DFT results

| Crystal | Space group | Case | Theory | Remark | Result |
|---|---|---|---|---|---|
| TiN | Fm-3m | in uniaxial strain normal to (111), lateral lattice held | r²SCAN | past the first instability in r2SCAN | Ti-N bond length (most elongated bond of this type) under a tensile strain of 12% 2.204 Å |
| (3OH + H<sub>2</sub>O)/AlN(0001) with one adsorbate on each top-layer Al | - | surface O atom (bonded to H and Al; accepting an H bond from O; level with the adsorbate-free surface's top heavy atom; one of 2 alike) beside reacted Hf(NMe2)4 (turned into C8H26HfN4 (with H2 from the slab, on O)), coverage 1.00 per nm² | r2SCAN on r2SCAN+rVV10 geometries | the slab has an unscreened polarization field; the surface is metastable, as it has a lower form; other products may be lower | ground-state Bader charge of O -1.46 e; Bader charge of O with the core hole (hole charge included) -0.88 e; spread of the O 1s initial-state shifts across like atoms (highest minus lowest) 0.16 eV |
| cubic Y<sub>2</sub>O<sub>3</sub> | Ia-3 | substitutional N on the O site paired with substitutional Si on the Y site, charge -2, on the Y site with 6 O at 2.25 to 2.33 Å | r²SCAN | such values missed their lab check, which had only other elements | initial-state Y 3d core-level binding-energy shift relative to the perfect crystal (single atom 3.0 Å from the defect center, lower value of the 2 inequivalent sites at that distance) -0.77 eV; initial-state Y 3d core-level shift (CLS, binding-energy scale) from pristine bulk for one atom in the shell 3.0 Å from the defect center, higher in value of the shell's 2 site classes -0.71 eV; initial-state chemical shift of the yttrium 3d binding energy for one atom 3.3 Å from the centre of the defect, referenced to the perfect lattice -0.56 eV; initial-state chemical shift of the yttrium 3d binding energy for one atom 3.5 Å from the centre of the defect, referenced to the perfect lattice -0.54 eV; initial-state chemical shift of the yttrium 3d binding energy for one atom 3.6 Å from the centre of the defect, referenced to the perfect lattice -0.25 eV; initial-state chemical shift of the yttrium 3d binding energy for one atom 4.0 Å from the centre of the defect, referenced to the perfect lattice -0.90 eV |
| hydroxylated h-La<sub>2</sub>O<sub>3</sub>(0001) with 10.0 OH nm⁻² | - | O atom (in CHO2; bonded to C, and to 2 La of the surface; accepting an H bond from O) of the adsorbed product of the step OH* + HCOOH → O2CH* + H2O, coverage 0.83 per nm² | r2SCAN ΔSCF on r2SCAN+rVV10 geometries | not checked against measurements; one of several forms of this termination; the surface is metastable, as it has a lower form; the product may have lower forms | ΔBE_initial(O 1s) vs. O bonded to C in HCOOH(g) -0.92 eV |